| compound | space group | case | method | result |
|---|---|---|---|---|
| V2CGe | P63/mmc | at 6 GPa | WC | mean density of states in a window of roughly ±0.2 eV centred on E$_{F}$ 0.655 states/eV per atom |
| Rb2PoCl6 | Fm-3m | - | r2SCAN meta-GGA | V/N 31 Å^3/atom |
| GaAl2N3 | Imm2 | - | DFT (PBEsol) | lowest zone-center optical phonon frequency (negative if imaginary) 211.2 1/cm; directionally averaged lattice thermal conductivity κ$_{L}$ at 300 K 104.5 W/m-K; average κ$_{L}$ at 300 K (isotopically pure) 109.4 W/m-K |
| monoclinic Al$_{4}$NP$_{2}$As | Pm, no. 6 | - | r²SCAN+rVV10 | heat of formation -0.7 eV atom⁻¹ |